Within r²SCAN, Zn on the Ga site (Zn_Ga) (4-fold site) in Y2PdGa2 in C2/m (8.33% Zn doping) is found to have a lattice parameter a of 10.63 Å, a cell parameter along the b axis of 4.309 Å, a lattice parameter c of 10.53 Å, an avg. dopant–NN distance (4 neighbors) of 2.632 Å and a ΔV/V (per-atom volumes) of -0.113 %.
TiPt2S5Se in P3m1 was studied in r²SCAN+D3(BJ), where its lattice parameter a equals 3.525 Å and its lattice parameter c equals 16.24 Å.
Cd4GeSiO8 in P2/m was studied in r²SCAN, where its lattice parameter a equals 5.489 Å, its cell parameter along the b axis equals 2.976 Å and its lattice parameter c equals 9.638 Å.
Cl on the O site (Cl_O) (site 3 of 3) in Sr2YSbO6 in P21/c (1/24 substitution) was studied in HSE06, where its lattice parameter a equals 5.872 Å, its cell parameter along the b axis equals 5.988 Å, its lattice parameter c equals 10.13 Å, its avg. dopant–NN distance (2 neighbors) equals 2.538 Å and its ΔV/V (per-atom volumes) equals 3.859 %.
Within r²SCAN, Ti on the Ba site (Ti_Ba) in perovskite barium tin oxide (1/7 substitution) is found to have a lattice parameter a of 4.150 Å and a ΔV/V (per-atom volumes) of 1.365 %.
Within r²SCAN, RhGeTe in Pbca is found to have a lattice parameter a of 6.391 Å, a cell parameter along the b axis of 6.427 Å and a lattice parameter c of 11.61 Å.
Within r²SCAN+D3(BJ), aluminium selenide in P3m1 is found to have a lattice parameter a of 3.745 Å and a lattice parameter c of 9.403 Å.
In5PAs4 in Imm2 was studied in HSE06, where its lattice parameter a equals 4.287 Å, its cell parameter along the b axis equals 21.44 Å, its lattice parameter c equals 6.057 Å, its crystallographic density Dx equals 5.397 g/cm³, its mean nearest-neighbor separation equals 2.608 Å and its separation of the closest pair of atoms equals 2.564 Å.
Br on the Se site (Br_Se) (site 1 of 6) in Cd2Zn2Se3Te in Cm (1/12 substitution) was studied in r²SCAN, where its lattice parameter a equals 28.69 Å, its cell parameter along the b axis equals 4.268 Å, its lattice parameter c equals 7.449 Å, its avg. dopant–NN distance (4 neighbors) equals 2.799 Å and its ΔV/V (per-atom volumes) equals 1.918 %.
NiAg8In5 in Pm was studied in r²SCAN, where its lattice parameter a equals 3.129 Å, its cell parameter along the b axis equals 4.596 Å and its lattice parameter c equals 18.17 Å.
Within r²SCAN, In7P6Sb in R3m is found to have a lattice parameter a of 4.238 Å and a lattice parameter c of 72.92 Å.
Within r²SCAN, MnPd12Au3 in P4/mmm is found to have a lattice parameter a of 3.930 Å and a lattice parameter c of 15.94 Å.
S on the Se site (S_Se) in CsCuZnSe2 in Cmme (12.5% S doping) was studied in HSE06, where its lattice parameter a equals 6.301 Å, its cell parameter along the b axis equals 14.27 Å, its lattice parameter c equals 6.256 Å, its avg. dopant–NN distance (3 neighbors) equals 2.309 Å and its ΔV/V (per-atom volumes) equals -1.204 %.
CoPt3 in I4/mmm was studied in r²SCAN, where its lattice parameter a equals 3.863 Å, its lattice parameter c equals 7.752 Å, its crystallographic density Dx equals 18.50 g/cm³, its mean nearest-neighbor separation equals 2.731 Å and its separation of the closest pair of atoms equals 2.731 Å.
Within r²SCAN, Sn substituting for Cd in stannite Cu2CdGeSe4 in I-42m (1 in 4) is found to have a lattice parameter a of 5.852 Å, a lattice parameter c of 10.98 Å, an avg. dopant–NN distance (4 neighbors) of 2.848 Å and a ΔV/V (per-atom volumes) of 1.760 %.
Within r²SCAN, vanadium on the Fe site in CaFeGaO4 in Cmcm (1/6 substitution) is found to have a lattice parameter a of 6.083 Å, a cell parameter along the b axis of 9.266 Å, a lattice parameter c of 6.425 Å, an avg. dopant–NN distance (4 neighbors) of 1.806 Å and a ΔV/V (per-atom volumes) of 0.101 %.
Within HSE06, Sr2AuP in R3m is found to have a lattice parameter a of 4.450 Å, a lattice parameter c of 22.72 Å, a crystallographic density Dx of 5.155 g/cm³, a mean nearest-neighbor separation of 3.096 Å and an average distance from Sr to its 6 nearest neighbors of 3.204 Å.
Within r²SCAN, Mn on the Au site (Mn_Au) in A15 Ta3Au (1/8 substitution) is found to have a lattice parameter a of 5.194 Å, an avg. dopant–NN distance (12 neighbors) of 2.820 Å and a ΔV/V (per-atom volumes) of -0.961 %.
Cd substituting for Al in Nb2Mo2AlC3 in P63/mmc (16.7% Cd) was studied in r²SCAN, where its lattice parameter a equals 3.124 Å, its lattice parameter c equals 23.77 Å, its avg. dopant–NN distance (12 neighbors) equals 3.038 Å and its ΔV/V (per-atom volumes) equals 0.653 %.
Within r²SCAN, Si on the Al site (Si_Al) (site 1 of 2) in HgAl2S4 in I-4 (1/10 substitution) is found to have a lattice parameter a of 5.677 Å, a lattice parameter c of 9.972 Å, an avg. dopant–NN distance (4 neighbors) of 2.146 Å and a ΔV/V (per-atom volumes) of 0.834 %.
Within r²SCAN, vanadium on the Ta site in HfZrTa2Ge2 in I4mm (1/10 substitution) is found to have a lattice parameter a of 3.846 Å, a lattice parameter c of 14.79 Å, an avg. dopant–NN distance (8 neighbors) of 2.686 Å and a ΔV/V (per-atom volumes) of -1.022 %.
RuNi in P3m1 was studied in r²SCAN, where its lattice parameter a equals 2.637 Å and its lattice parameter c equals 16.19 Å.
Ba3Sr3As4P2 in P-62m was studied in r²SCAN, where its lattice parameter a equals 8.413 Å and its lattice parameter c equals 6.419 Å.
Within r²SCAN, vanadium on the Ta site in TiTaSn4 in I4/mcm (1/4 substitution) is found to have a lattice parameter a of 6.898 Å, a lattice parameter c of 11.24 Å, an avg. dopant–NN distance (10 neighbors) of 2.852 Å and a ΔV/V (per-atom volumes) of -1.228 %.
Within r²SCAN, Hg on the Cd site (Hg_Cd) (site 1 of 2) in MgCdTe2 in P1 (1/8 substitution) is found to have a lattice parameter a of 4.612 Å, a cell parameter along the b axis of 7.960 Å, a lattice parameter c of 7.980 Å, an avg. dopant–NN distance (4 neighbors) of 2.851 Å and a ΔV/V (per-atom volumes) of 0.059 %.
Within r²SCAN, In on the Pd site (In_Pd) (next to 4 Cu, 7 Pd and 3 Ti) in TiPd7Cu4 in P-3m1 (14.3% In doping) is found to have a lattice parameter a of 4.353 Å, a lattice parameter c of 10.54 Å, an avg. dopant–NN distance (14 neighbors) of 2.865 Å and a ΔV/V (per-atom volumes) of 3.697 %.
Within HSE06, Rb on the Cs site (Rb_Cs) in Cs2PtSSe in Imm2 (12.5% Rb doping) is found to have a lattice parameter a of 3.755 Å, a cell parameter along the b axis of 10.57 Å, a lattice parameter c of 7.719 Å, an avg. dopant–NN distance (17 neighbors) of 3.943 Å and a ΔV/V (per-atom volumes) of -1.031 %.
Hf on the Ta site (Hf_Ta) (site 1 of 2) in 6R-tantalum(IV) sulfide in R3m (1/8 substitution) was studied in r²SCAN+D3(BJ), where its lattice parameter a equals 3.368 Å, its lattice parameter c equals 35.82 Å, its avg. dopant–NN distance (6 neighbors) equals 2.503 Å and its ΔV/V (per-atom volumes) equals 1.770 %.
Within r²SCAN, Nb on the Mo site (Nb_Mo) in α-molybdenum diboride (12.5% Nb doping) is found to have a lattice parameter a of 3.030 Å, a lattice parameter c of 3.327 Å, an avg. dopant–NN distance (12 neighbors) of 2.422 Å and a ΔV/V (per-atom volumes) of 0.669 %.
Pd substituting for Si in cubic CaSiO3 perovskite in Pm-3m (12.5% Pd) was studied in HSE06, where its lattice parameter a equals 3.607 Å, its avg. dopant–NN distance (6 neighbors) equals 1.903 Å and its ΔV/V (per-atom volumes) equals 3.416 %.
Within r²SCAN, In substituting for Ag in Sr3CaAg4 in P4/mmm (1 in 16) is found to have a lattice parameter a of 5.463 Å, a lattice parameter c of 7.696 Å, an avg. dopant–NN distance (14 neighbors) of 3.569 Å and a ΔV/V (per-atom volumes) of 0.754 %.
Within r²SCAN, Al substituting for Pt in PtTe2 in P-3m1 (1 in 9) is found to have a lattice parameter a of 4.022 Å, a lattice parameter c of 5.783 Å, an avg. dopant–NN distance (6 neighbors) of 2.748 Å and a ΔV/V (per-atom volumes) of 3.289 %.